First-principles data

Task: estimate the r2SCAN result for a 2D sheet of antimony(III) telluride (Sb<sub>2</sub>Te<sub>3</sub>).
Answer: E<sub>vac</sub> − E<sub>CBM</sub> 4.27 eV

Q: What does r2SCAN give for a 2D sheet of cobalt(II) chloride (CoCl<sub>2</sub>)?
A: The E<sub>vac</sub> − E<sub>CBM</sub> is 5.40 eV.

Q: What does LAK give for a 2D sheet of lead(II) selenide (PbSe) (+2.4% biaxial strain in its plane)?
A: The E<sub>vac</sub> − E<sub>CBM</sub> is 2.85 eV.

Q: What does PBE give for a sheet of WTe2?
A: The E<sub>vac</sub> − E<sub>CBM</sub> is 3.63 eV.

Task: estimate the PBEsol result for a 2D sheet of Ge<sub>4</sub>NBr<sub>4</sub>Cl (remark: doubtful).
Answer: E<sub>vac</sub> − E<sub>CBM</sub> 3.63 eV

Q: What does PBEsol give for a 2D sheet of antimony sulfide (Sb<sub>2</sub>S<sub>3</sub>) (+2.25% biaxial strain in its plane)?
A: The E<sub>vac</sub> − E<sub>CBM</sub> is 4.41 eV.

Q: What does PBE give for a 2D sheet of InSbTe<sub>3</sub> (+3.2% biaxial strain in its plane) (remark: doubtful)?
A: The E<sub>vac</sub> − E<sub>CBM</sub> is 4.95 eV.

Task: estimate the revPBE+D3 result for a 2D sheet of CaZnCl<sub>4</sub> (+0.75% biaxial strain in its plane).
Answer: E<sub>vac</sub> − E<sub>CBM</sub> 3.70 eV

Q: What does r2SCAN give for a sheet of Ti2MoS4Se2 (remark: doubtful)?
A: The E<sub>vac</sub> − E<sub>CBM</sub> is 6.16 eV.

Q: What does MS2 give for a 2D sheet of W<sub>2</sub>SeTe<sub>3</sub> (remark: doubtful)?
A: The E<sub>vac</sub> − E<sub>CBM</sub> is 3.87 eV.

Q: What does r2SCAN+D3(BJ) give for a sheet of In6Se5S (+2% uniaxial strain along a shortest lattice vector)?
A: The E<sub>vac</sub> − E<sub>CBM</sub> is 4.34 eV.

Task: estimate the PBEsol result for a 2D sheet of titanium(IV) sulfide (TiS<sub>2</sub>) (on the lattice of TiSe2).
Answer: E<sub>vac</sub> − E<sub>CBM</sub> 5.88 eV